Calculated properties

Compound & Symmetry & Method & Result \\
\hline
Rb4La3PuSe8 & R-3m & r²SCAN+rVV10 shifted to the HSE06 gap & refractive index at long wavelengths 2.13; electronic permittivity 4.53; refractive index at 589 nm 2.22; birefringence at long wavelengths 0.120; birefringence at 589 nm 0.152; onset of direct absorption at 1 per μm 2.79 eV \\
Co$_2$CaCl$_6$ & C2/m & hybrid DFT (HSE06) & calculated band gap 4.49 eV \\